With LDA, we obtain for Co3Pt2PdNi2 in Pmmm (+2.4% uniaxial strain along [001]) a net magnetic moment of 1.02 μB per atom. Calculations on UFeGa5 in P4/mmm, No. 123 with PBEsol+SOC yield a net magnetic moment of 0.00 μB per atom.